DFT results

At the HISS level, neutral antisite palladium on the rhodium sublattice (next to 3 In, 1 Pd, 3 Rh and 4 Y) in In2PdRh3Y2 (P3m1) (cell size N_atoms = 32) shows an electronic density of states near the Fermi level (within about 0.4 eV) of 0.422 states/eV per atom. According to MACE-MPA-0 (machine-learned potential), AlOSr3 (Pm-3m) has an E_form of -1.21 eV atom⁻¹. At the r2SCAN+D3(BJ) level, a 2D sheet of InSSbSe2 (P3m1) (2-layer stack) shows an electron effective mass m* of 0.20 m_e. At the PBEsol level, the (110) surface of GeSi2 (I41/amd) (9.6 Å film, hydrogen-capped) shows an electron affinity χ of 3.72 eV. According to PBEsol, a tantalum-on-zirconium substitution in As2Pd7Zr (I4/mmm) (1/5 substitution) has an energy of substitution of 1.62 eV. At the PBEsol level, a neutral Au vacancy in FrAuSe (Cmcm) (24-atom cell, from the pure elements) shows a formation energy of 1.00 eV. At the BEEF-vdW level, a (1 1 0)-oriented surface of AuC2K (P4/mmm) (9.0 Å thin film) shows an electron affinity χ of 3.01 eV. At the vdW-DF2 level, a (1 1 0)-oriented surface of CoFe5Pt4 (Pmmm) (6.5 Å thin film) shows an E_vac − E_F of 5.37 eV. At the HSE06 level, the (11-20) surface of BaSrZn2Sn2 (P-3m1) (9.2 Å film) (remark: doubtful: the cells may differ in a second way, such as a distortion that only some of them made, so their differences needn't come from the stated change) shows a theoretical energy band gap of 0.28 eV. At the MACE-MPA-0 (machine-learned potential) level, the (100) surface of RbO4Br (Pnma) (4.7 Å film) shows a surface formation energy of 0.18 J/m^2. At the r2SCAN+D3(BJ)-ATM level, an arsenic-on-nitrogen substitution (site 2 of 3) in α-triphosphorus pentanitride (C2/c) (1/20 substitution) shows an energy of substitution of 3.54 eV. At the r2SCAN level, a chlorine-on-nitrogen substitution (4-fold site) in Hf2N3Sr (C2/m) (1/15 substitution) shows an electronic density of states near the Fermi level (within about 0.4 eV) of 0.234 states/eV per atom. According to WC, a (3 1 1)-oriented surface of CrMo (Fd-3m) (3.6 Å thin film) (remark: doubtful) has an E_vac − E_F of 3.83 eV. According to PBEsol, a (1 0 0)-oriented surface of NNbO3Zr (P2_1) (14.9 Å thin film) (remark: doubtful: the cell isn't fully relaxed) has a surface formation energy of 1.27 J/m^2. According to MACE-MPA-0 (machine-learned potential), a (11-20)-oriented surface of CoNi2Pt2 (R3m) (7.9 Å thin film) has a surface formation energy of 2.14 J/m^2. According to HSE06, a lead-on-antimony substitution in CuS4SbSn (Imma) (1/4 substitution) has an energy of substitution of -0.01 eV.